DFT results

Task: estimate the r²SCAN result for a neutral Mn vacancy in Mn3N [Amm2] (site 4c at 0.32 0 0.39, Mn-rich).
Answer: formation energy 1.91 eV

Q: What does r2SCAN+rVV10 give for a neutral Ge vacancy in α-GeTe [R3m] (Ge-rich)?
A: The formation energy is 0.16 eV.

Q: What does r²SCAN give for a neutral Nb vacancy in Mg3Nb2O8 [Cmce] (Nb-rich)?
A: The formation energy is 13.99 eV.

Q: What does r²SCAN give for a neutral Ba vacancy in hexagonal BaAl2O4 [P6_3] (site 6c at 0.01 0.5 0.01, Ba-rich)?
A: The formation energy is 10.43 eV.

Task: estimate the r2SCAN+U result for a neutral Te vacancy in Y2Co(SO4)2(TeO3)2 [P-1] (Te-rich).
Answer: formation energy 6.10 eV

Q: What does r2SCAN+rVV10 give for a neutral Cu vacancy in Cu2SnTe3 [Imm2] (Cu-rich)?
A: The formation energy is 0.17 eV.

Q: What does r2SCAN+rVV10 give for a neutral Ti vacancy in CdI2-type TiTe2 (Ti-rich)?
A: The formation energy is 3.95 eV.

Q: What does r²SCAN give for a neutral Rh vacancy in Heusler Rh2MnGe [Fm-3m] (Rh-rich)?
A: The formation energy is 0.78 eV.